Calculated properties

With LAK on r2SCAN geometries, we obtain for a Zn atom (bonded to 4 O; 3.81 Å from the defect) at an O vacancy (charge 0; the missing O was bonded to 1 Ga and 2 Zn; nearest metals Ga at 1.5 Å, Zn at 1.5 Å, Zn at 2.2 Å, Zn at 3.2 Å and Zn at 3.6 Å) in amorphous gallium zinc oxide with an atomic Ga:Zn ratio of 1:5 (remark: such values missed their lab check; a learned potential made the glass) a quadrupole coupling C_Q of ⁶⁷Zn of 28.3 MHz.
With r²SCAN, we obtain for a Zn atom (bonded to 4 O at 1.91 to 2.15 Å) in amorphous gallium zinc oxide with an atomic Ga:Zn ratio of 1:2 (non-defective cell, melt-quench realization 5) (remark: such values missed their lab check; a learned potential made the glass; the sign means little, as η is near 1) a quadrupole coupling C_Q of ⁶⁷Zn of 24.4 MHz and a field-gradient asymmetry η of 0.97.